compound  symmetry  case  method  remark  result
HIOSr  P6$_3$mc  -  PBEsol  -  average volume per atom 21.9 Å3/atom
CdHg3Te3Se  Cm  -  PET-OMat-S (machine-learned potential)  -  Voigt–Reuss–Hill shear modulus 14.09 GPa; Hill Young's modulus E$_H$ 37.39 GPa; highest Gamma-point phonon wavenumber of the calculated cell 157.2 1/cm; mixing enthalpy with respect to I-42m CdHg$_3$Se$_4$ and I-42m CdHg$_3$Te$_4$ 3.337 meV atom⁻¹; Voigt-Reuss-Hill Poisson ratio ν$_{VRH}$ 0.327; longitudinal sound velocity v$_l$ (polycrystalline) 2.809 km s⁻¹
AlV$_2$  Cmcm  at 3 GPa  HSE06  without LO-TO splitting  ω$_{max}$(Γ) 400 1/cm
Cr$_2$Ni  Fmmm  -  PBEsol  -  electronic DOS in a window of about ±0.2 eV centered on the Fermi energy 0.875 states/eV per atom; average v$_F$ 3.303 10⁵ m/s; Voigt–Reuss–Hill shear modulus 94.15 GPa; Hill Young's modulus E$_H$ 252.9 GPa; Voigt-Reuss-Hill Poisson ratio ν$_{VRH}$ 0.343; longitudinal sound velocity v$_l$ (polycrystalline) 6.892 km s⁻¹
NbSbS  Immm  -  BEEF-vdW  -  average volume per atom 20.8 Å3/atom
RuAl7  P4/mmm  -  PET-OMat-S (machine-learned potential)  without LO-TO splitting  ω$_{max}$(Γ) 350 1/cm
Ba2CrNbO6  Fm-3m  -  PBEsol  not the ground state  Voigt-Reuss-Hill Poisson ratio ν$_{VRH}$ 0.244; longitudinal sound velocity v$_l$ (polycrystalline) 6.866 km s⁻¹; S-wave velocity of the polycrystalline material 3.994 km s⁻¹; elastic-constant Debye temperature T$_D$ 564.9 K
K2LiSb  F-43m  -  PBEsol  doubtful: the cell is unstable against strain in DFT  elastic constant C$_{11}$ 30.46 GPa; elastic constant C$_{12}$ 13.28 GPa; elastic constant C$_{44}$ -5.46 GPa; Voigt–Reuss–Hill shear modulus 4.91 GPa; Hill Young's modulus E$_H$ 13.62 GPa; Voigt-Reuss-Hill Poisson ratio ν$_{VRH}$ 0.386
AlRuTaTi  Pmmm  -  PET-MAD-S 1.6 (machine-learned potential)  doubtful: it relaxed to a cell whose proportions differ from the given one's by over 8%  lowest Γ-point phonon frequency excluding acoustic modes (imaginary reported as negative) 129.9 1/cm
Br$_6$IrLiRb$_2$  P-3m1  -  r2SCAN  -  a 7.396 Å; length of lattice vector c 6.443 Å; density 4.622 g/cm^3; average distance from each atom to its closest neighbor 2.748 Å; shortest Br–neighbor distance in the first coordination shell 2.511 Å; maximum distance from Br to its first-shell neighbors 2.694 Å
BaBeO$_4$Sn  Cm  -  r2SCAN  -  average volume per atom 15.9 Å3/atom
SSe$_5$SnTi$_2$  P3m1  -  HSE06+D3(BJ)  -  average volume per atom 21.5 Å3/atom
CaMg$_5$P$_4$  P-3m1  biaxial ε$_∥$ = +2.4%, (0001) plane  LDA  -  calculated E$_g$ (direct) 1.527 eV
Al$_4$At$_4$SeTe$_3$  P1  at 2 GPa  PET-MAD-S 1.6+D3(BJ) (machine-learned potential)  without LO-TO splitting  ω$_{max}$(Γ) 392 1/cm
Pb3S2Se  I4/mmm  at 4 GPa  PBEsol  without LO-TO splitting  ω$_{max}$(Γ) 204 1/cm
Ta2Si  I4/mcm  -1.2% biaxial strain in the (110) plane  r2SCAN  -  average volume per atom 15.8 Å3/atom